InMnGaF₆ in P312, trigonal, (0001) biaxial strain, ε = +1.5%
functional: r2SCAN
remark: doubtful: two programs disagree under PBEsol
calculated energy gap: 3.13 eV

MoSiC₂ in P3m1, trigonal
functional: r2SCAN
calculated energy gap: 0.00 eV